Calculated properties

r2SCAN predicts that the (001) facet of Sc5Si2Te2 (space group Cmce, #64) (10.8 Å film) has a surface energy of 1.2 J m⁻².

SevenNet-0 (machine-learned potential) gives the (11-20) facet of potassium iododichloride (KICl2) (space group P63/mmc, #194) (7.5 Å film) a surface energy of 0.1 J m⁻².

MACE-MPA-0 (machine-learned potential) predicts that the (100) surface of Y2Mo2Ge2C (space group C2/m) (13.7 Å film) has a surface energy of 2.3 J m⁻².

PBEsol gives the (010) facet of Cd4S3Se (space group C2/m, #12) (7.7 Å film) a surface energy of 0.6 J m⁻².